With Boltzmann equation in r2SCAN+U, we obtain for Ca2Cu3O5 (space group Cmmm, orthorhombic) a share of the lattice thermal conductivity that is tunnelling between modes at 300 K by the Boltzmann equation in r2SCAN+U of 11.76 % and a mean width of the phonons, as a share of their frequency, at 300 K by the Boltzmann equation in r2SCAN+U of 3.60 %. Calculations on mullite-type Bi2Fe4O9 with Boltzmann equation in r2SCAN+U yield a share of the lattice thermal conductivity that is tunnelling between modes at 300 K by the Boltzmann equation in r2SCAN+U of 12.00 % and a mean width of the phonons, as a share of their frequency, in r2SCAN+U at 300 K of 3.0 %.